Calculated properties

When an ordered monolayer of the sulfonic acid C6H6O3S (R-SO3H → RSO3* + ½ H2, R = phenyl) on unmodified silver (111) (grafting density 3.47 molecules/nm², 1 per simulation cell) is calculated with rev-vdW-DF2 (remark: this kind of calculation missed its lab check; such changes were mostly too negative), the work-function modification Δϕ due to the coating is -1.12 eV. We ran BEEF-vdW on rev-vdW-DF2 geometries on an ordered monolayer of the phosphonic acid C6H7O3P (R-PO(OH)2 → RPO3* + H2, R = phenyl) on unmodified rhodium (111) (grafting density 4.6 molecules/nm², 2 per simulation cell) (remark: this kind of calculation missed its lab check; such changes were mostly too negative) and found that its work-function modification Δϕ due to the coating is -1.10 eV. We ran rev-vdW-DF2 on an ordered monolayer of the silanetriol C8H20O3Si (O-H* + R-Si(OH)3 → O-Si(OH)2R* + H2O, R = octyl) on hydroxylated m-HfO2(-111), 2.3 terminal OH nm⁻² and 2.3 bridging OH nm⁻² (grafting density 2.29 molecules/nm², 1 per simulation cell) (remark: this kind of calculation missed its lab check; such changes were mostly too negative; the silanes aren't cross-linked; protons moved, so the layer isn't quite the equation's product; includes a rearrangement of the surface) and found that its work function change upon coating (vacuum level shift, no band bending) is -1.33 eV. When an ordered monolayer of the thiol C11H24OS (R-SH → RS* + H*, R = 11-hydroxyundecyl, H* on a surface anion) on unfunctionalized GaN(10-10) (grafting density 3.04 molecules/nm², 1 per simulation cell) is calculated with rev-vdW-DF2 (remark: this kind of calculation missed its lab check; such changes were mostly too negative), the work function change upon coating (vacuum level shift, no band bending) is -0.57 eV. When an ordered monolayer of the aminosilane C12H29NSi (O-H* + R-SiMe2(NMe2) → O-SiMe2R* + HNMe2, R = octyl) on hydroxylated wurtzite ZnO(0001), with 5.6 bridging OH per nm² (2.22 molecules per nm², 2 per cell) is calculated with rev-vdW-DF2 (remark: this kind of calculation missed its lab check; the polar slab has an unscreened field; such changes were mostly too negative), the work function change upon coating (vacuum level shift, no band bending) is 0.66 eV. When an ordered monolayer of the aminosilane C16H37NSi (O-H* + R-SiMe2(NMe2) → O-SiMe2R* + HNMe2, R = dodecyl) on Si(111), with one OH on each top Si atom (2.61 molecules per nm², 1 per cell) is calculated with optB88-vdW on rev-vdW-DF2 geometries (remark: this kind of calculation missed its lab check; such changes were mostly too negative), the work function change upon coating (vacuum level shift, no band bending) is -0.19 eV. When an ordered monolayer of the phosphonic acid C18H39O3P (R-PO(OH)2 → RPO3H* + ½ H2, R = octadecyl) on unmodified niobium (110) (grafting density 4.34 molecules/nm², 1 per simulation cell) is calculated with optB88-vdW on rev-vdW-DF2 geometries (remark: this kind of calculation missed its lab check; such changes were mostly too negative; noisy by about 0.05 eV), the work-function modification Δϕ due to the coating is -2.29 eV. When an ordered monolayer of the phosphonic acid C4H11O3P (R-PO(OH)2 → RPO3* + H2, R = butyl) on bare Pt(111) (4.28 molecules per nm², 2 per cell) is calculated with rev-vdW-DF2 (remark: this kind of calculation missed its lab check; such changes were mostly too negative), the work-function modification Δϕ due to the coating is -1.61 eV. When an ordered monolayer of the sulfonic acid C8H18O3S (R-SO3H → RSO3* + ½ H2, R = octyl) on unfunctionalized NiAl(110) (grafting density 4.33 molecules/nm², 1 per simulation cell) is calculated with BEEF-vdW on rev-vdW-DF2 geometries (remark: this kind of calculation missed its lab check; such changes were mostly too negative), the work-function modification Δϕ due to the coating is -1.35 eV. When an ordered monolayer of the thiol C6H5F9S (R-SH → RS* + ½ H2, R = 1H,1H,2H,2H-perfluorohexyl) on unmodified aluminum (111) (grafting density 2.9 molecules/nm², 1 per simulation cell) is calculated with BEEF-vdW on rev-vdW-DF2 geometries (remark: this kind of calculation missed its lab check; such changes were mostly too negative; a thicker slab binds a little more weakly), the work-function modification Δϕ due to the coating is 0.27 eV. When an ordered monolayer of C6H6O (R-OH → RO* + ½ H2, R = phenyl) on unfunctionalized RuAl(110) (grafting density 3.19 molecules/nm², 2 per simulation cell) is calculated with rev-vdW-DF2 (remark: this kind of calculation missed its lab check; r2SCAN+rVV10's magnetism here may be an artefact; such changes were mostly too negative; a ring has leant over, and binds through its carbons), the work-function modification Δϕ due to the coating is -1.26 eV. We ran rev-vdW-DF2 on an ordered monolayer of the amine C10H6F17N (R-NH2 → RNH2*, R = 1H,1H,2H,2H-perfluorodecyl) on unmodified iridium (111) (grafting density 2.24 molecules/nm², 1 per simulation cell) (remark: this kind of calculation missed its lab check; such changes were mostly too negative) and found that its work-function modification Δϕ due to the coating is -1.37 eV. We ran BEEF-vdW on rev-vdW-DF2 geometries on an ordered monolayer of the thiol C12H23F3S (R-SH → RS* + H*, R = 12,12,12-trifluorododecyl, H* on a surface anion) on bare rutile TiO2(110) (grafting density 3.49 molecules/nm², 2 per simulation cell) (remark: this kind of calculation missed its lab check; sensitive to the slab's thickness; such changes were mostly too negative) and found that its work function change upon coating (vacuum level shift, no band bending) is 0.59 eV. We ran optB88-vdW on rev-vdW-DF2 geometries on an ordered monolayer of the thiol C2H6S (R-SH → RS* + H*, R = ethyl, H* on a surface anion) on unfunctionalized AlN(10-10) (grafting density 3.24 molecules/nm², 1 per simulation cell) (remark: this kind of calculation missed its lab check; such changes were mostly too negative) and found that its work function change upon coating (vacuum level shift, no band bending) is -0.88 eV.